ordered NaSn$_{0.5}$Ge$_{0.5}$I$_{1.5}$Br$_{1.5}$ (R3, rhombohedral) by r²SCAN+rVV10 -> wavenumber of the lowest optical phonon at the Γ point 26 cm⁻¹, top of the phonon spectrum at Γ with the LO–TO correction applied 196 cm⁻¹, mean polar phonon frequency 76 cm⁻¹
LiTi$_2$N$_3$ (011) surface (Immm, orthorhombic) by DFT (r2SCAN) -> specific surface energy 1.2 J/m2